Calculated properties

With r2SCAN meta-GGA, we obtain for molybdenum substituting for gallium in beta-gallia (on the Ga site with 4 O neighbours at a mean 1.84 Å, net spin 0 μB at charge +3 and 1 μB at charge +2, in a metastable form at charge +2) (remark: such energies were too low in their lab check) an Eem for electron capture at q = +3 (vertical, if radiative) of 0.81 eV.
With HISS, we obtain for nitrogen substituting for oxygen in ordered Hf₀.₅Zr₀.₅O₂ (Pc) (on the O site with 2 Hf + 2 Zr neighbours at a mean 2.19 Å, net spin 0 μB at charge +5 and 1 μB at charge +4, in a metastable form at charge +5) (remark: it has rearranged away from the named sites; one charge is never the lowest (negative U); an unsure charge correction; a lower structure may be missing; such values missed their lab check) an Eem for electron capture at q = +5 (vertical, if radiative) of 4.25 eV.